Simulation summary

HfTaV2Ge2 (space group P4mm) by WC (remark: doubtful: it includes the strain energy of another functional's geometry) -> energy of formation -0.54 eV per atom
Ga₂STe₂ (space group No. 44) by r2SCAN meta-GGA -> lattice constant a 4.139 Å, lattice constant b 12.02 Å, lattice constant c 5.881 Å, density 4.845 g/cm³, mean distance to the nearest neighbour 2.395 Å, shortest distance from Te to its first shell of neighbours 2.644 Å
LuPd₂Ag (space group No. 12) by PET-OMat-S (machine-learned potential) -> volume 17.6 Å³ per atom
YTaGe (space group P4/nmm) by vdW-DF-cx -> volume 20.6 Å³ per atom
Zr₄FePd (space group No. 123) by PBEsol+DMFT -> largest lasting moment of a d shell in the paramagnet 0.768 μB, largest instantaneous moment of a d shell 1.852 μB, mass enhancement of the quasiparticles 1.342
YSc3Hf4Ag4 (space group Cm) by r2SCAN meta-GGA -> mean distance from Sc to its 12 nearest neighbours 3.119 Å, mean distance from Y to its 12 nearest neighbours 3.150 Å
Cu₂O₃ (space group No. 43) by GGA-PBEsol (remark: doubtful: two programs disagree under PBEsol) -> energy of formation -0.48 eV per atom
CuNiZn2 (space group P4/mmm) by r2SCAN meta-GGA -> lowest optical phonon at the zone centre (negative if imaginary) 135.1 cm⁻¹, resistivity from phonons at 300 K (in the basal plane) 6.021 μΩ cm, resistivity from phonons at 300 K (along c) 5.374 μΩ cm, electron-phonon coupling constant λ 0.250, electrons' mean free path at 300 K 13.28 nm
Ti6Al2O (space group Fm-3m) by MS-PBEl -> energy of formation -0.83 eV per atom
Sc₄SnN₂Se (space group No. 187), lattice fixed to that of Sc₄SnC₂Se by r2SCAN meta-GGA -> density of states within about 0.2 eV of the Fermi level 0.384 states/eV per atom
SrCuBiTe₃ (space group No. 11) by PET-OMat-S (machine-learned potential) -> shear modulus (Hill average) 14.82 GPa, Young's modulus (Hill average) 38.28 GPa, Poisson's ratio (Hill average) 0.291, longitudinal speed of sound in a polycrystal 2.827 km/s, transverse speed of sound in a polycrystal 1.534 km/s, elastic Debye temperature 159.5 K
InAl₂P₃ (space group No. 119), lattice fixed to that of InAl₂As₃ by DD-r2SCANH -> calculated smallest direct gap 2.382 eV